Calculated properties

[r²SCAN+rVV10 with HSE06 band edges] Ar (100) [Fm-3m]/Si (100) [Fd-3m] heterointerface: valence-band edge of the film above that of the substrate = -5.91 eV, conduction-band edge of the film above that of the substrate = 3.38 eV
[r²SCAN+rVV10] film of PtSb (10-10) [P6₃/mmc] on La₂O₃ (110) [Ia-3] (remark: this method failed a lab check: work of separation): separation work = 1.11 J/m^2
[r²SCAN+rVV10] film of Zn (0001) [P6₃/mmc] on Y₄C₅ (010) [Pbam]: separation work = 1.93 J/m^2, minimum atom–atom distance between film and substrate = 2.00 Å, contact potential Vc = 1.16 eV
[r²SCAN+rVV10] Im-3m Nb(110) on R-3m CuInO2(01-12): minimum atom–atom distance between film and substrate = 1.99 Å, interface dipole potential step ΔV = 0.627 eV